Al2Cd in I4/mmm, (100) surface, 7.6 Å film
functional: DFT-PBE
workfunction: 4.02 eV

rhombohedral cobalt tin oxide (CoSnO₃) in R32
functional: SevenNet-l3i5 (machine-learned potential)
cell volume per atom: 11.8 Å^3/atom

monoclinic Ti₂CN in C2/m
functional: r2SCAN+D3(BJ)-ATM
D(E) averaged from about 0.4 eV below to about 0.4 eV above EF: 0.301 states/eV per atom

Sc2GaN3 in P-3m1, (10-10) surface, 8.2 Å film
functional: DFT-PBEsol
remark: doubtful: it includes the strain energy of another functional's geometry
surface energy σ: 2.80 J/m2

α-SnO, freestanding sheet, 1 monolayer
functional: DFT (LDA)
conduction band minimum below the vacuum level: 2.78 eV
measured: SnO (P4/nmm): electron affinity 3.8 eV (printed film about 4 nm thick, UPS)

monoclinic Mg₂Sr₄P₃Cl₃ in C2/m
functional: DFT-PBEsol
crystallographic density Dx: 2.975 g/cc
average nearest-neighbor distance ⟨dNN⟩: 2.663 Å
a: 17.59 Å
b: 4.168 Å
c-axis lattice parameter: 9.411 Å
conventional unit cell angle β: 104.5 degrees

WMoSe4, sheet
functional: DFT-HSE06
ionization energy: 5.60 eV

(110) rock-salt BaS surface in Fm-3m, thickness t = 6.8 Å
functional: BLYP+D3(BJ)
conduction band minimum below the vacuum level: 1.54 eV
measured: BaS (cubic, Fm-3m): electron affinity 0.84 eV (800 K)